DFT results

CH3OH adsorbed on Ir(111) precovered with 1.9 (MeCp) per nm², 1.61 nm² cell / rev-vdW-DF2 (remark: this method missed its lab check on clean surfaces) / adsorption energy (negative values indicate binding) -0.54 eV
cyclo[C(CH3)(SiCl3)CHCHCHCH] adsorbed on Si-terminated ZrSi2(021) (axes c < a < b) / optB88-vdW//rev-vdW-DF2 (remark: the same calculation in rev-vdW-DF2 missed its lab check) / adsorption energy (negative values indicate binding) -1.17 eV / ΔEf [CH4(g)/SiH4(g)/HCl(g)/H2(g) reference] 2.73 eV
RuCp2 adsorbed on Ru(10-15) precovered with 8.9 O per nm², slab cell with a surface area of 1.69 nm² / rev-vdW-DF2 (remark: this method missed its lab check on clean surfaces; the layer rearranges into a higher form than its reference, and a lower one may exist; an adsorbate's ring lies on the surface, and has nearly left its metal; the layer has a lower arrangement that the search missed; the search may have missed a lower arrangement of the layer) / adsorption energy (negative values indicate binding) -2.26 eV
EtSH adsorbed on bare α-Al2O3(1-102), molecular adsorption, coverage 0.82 nm⁻² / HSE06-D3//r2SCAN+rVV10 (remark: not checked against measurements; at best metastable, as a reacted form is lower in r2SCAN+rVV10) / E_ads (negative for stable adsorption) -1.41 eV
adsorbed I atom on the Si-terminated (112) surface of tetragonal WSi2 carrying 4.8 preadsorbed CH3 per nm², slab cell with a surface area of 1.24 nm² / optB88-vdW//rev-vdW-DF2 (remark: the same calculation in rev-vdW-DF2 missed its lab check on clean surfaces; the surface itself rearranges) / adsorption energy (negative values indicate binding) -1.75 eV / ΔE_ads relative to the clean surface (positive = weaker adsorption) 1.01 eV
TaF5 adsorbed on the Si-terminated TaSi2(10-12) surface precovered with 11.8 Si atoms/nm², slab cell with a surface area of 1.53 nm² / r2SCAN+rVV10//rev-vdW-DF2 (remark: the same calculation in rev-vdW-DF2 missed its lab check on clean surfaces) / adsorption energy (negative values indicate binding) -0.95 eV / ΔE_ads relative to the clean surface (positive = weaker adsorption) -0.03 eV
aniline adsorbed on Ge(111), with one H on each top Ge atom, molecular adsorption, coverage 0.80 nm⁻² / rev-vdW-DF2//r2SCAN+rVV10 (remark: not checked against measurements) / E_ads (negative for stable adsorption) -0.39 eV
W(CO)6 over fluorinated β-Ga2O3(010) bearing F at 2.9 nm⁻² in terminal and 8.7 nm⁻² in bridging sites, molecular adsorption, coverage 0.73 nm⁻² / HSE06-D3//r2SCAN+rVV10 (remark: not checked against measurements; the surface is metastable, as it has a lower form) / E_ads (negative for stable adsorption) -0.95 eV
SiBr2I2 on the Mo/Si-terminated (110) surface of tetragonal MoSi2 / r2SCAN+rVV10//rev-vdW-DF2 (remark: the same calculation in rev-vdW-DF2 missed its lab check) / adsorption energy (negative values indicate binding) -2.84 eV / ΔEf [HBr(g)/SiH4(g)/HI(g)/H2(g) reference] -5.77 eV
MoO2Cl2 adsorbed on Cl-precovered Mo(321) with 7.2 Cl atoms per nm², slab cell with a surface area of 1.11 nm² / r2SCAN+rVV10//rev-vdW-DF2 (remark: the same calculation in rev-vdW-DF2 missed its lab check on clean surfaces; the layer rearranges into a higher form than its reference, and a lower one may exist) / adsorption energy (negative values indicate binding) -3.92 eV
AlEt3 adsorbed on Si(100)-(2×1), with one NH2 and one H on each dimer, and every NH2 on the same side of the row, molecular adsorption, coverage 0.85 nm⁻² / r2SCAN+rVV10 (remark: not checked against measurements; counts from the monomer, though the vapour can be largely dimers) / E_ads (negative for stable adsorption) -1.49 eV
IrCl3 adsorbed on Si-terminated IrSi(011) (axes b < a < c) precovered with 12.7 H per nm², 1.57 nm² cell / r2SCAN+rVV10//rev-vdW-DF2 (remark: the same calculation in rev-vdW-DF2 missed its lab check on clean surfaces; it may split as it lands) / adsorption energy (negative values indicate binding) -4.29 eV